monoclinic SrCF [C2/m], -3% isotropic strain within the (001) plane
functional: r²SCAN
average electron effective mass: 0.86 m_e

triclinic C6H6Ga2F2O4 [P-1]
functional: rVV10
average electron effective mass: 1.22 m_e

C6H4F4Br2N2 [P-1]
functional: LDA
remark: doubtful
average electron effective mass: 7.67 m_e

rhombohedral OsCsF6 [R-3m]
functional: AM05
remark: doubtful
average electron effective mass: 5.44 m_e

tetragonal B2PAs [I-42d], uniaxially strained by +1.6% along [001], zero transverse strain
functional: TASK
average electron effective mass: 0.28 m_e

rhombohedral HfZnO3 [R3c]
functional: r²SCAN
average electron effective mass: 0.41 m_e

monoclinic C6H7N3O3 [P21/c], +0.8% isotropic strain within the (001) plane
functional: rVV10
remark: doubtful
average electron effective mass: 4.82 m_e

triclinic N [P-1], uniaxially strained by +1.5% along [010], zero transverse strain
functional: GAM
average electron effective mass: 1.38 m_e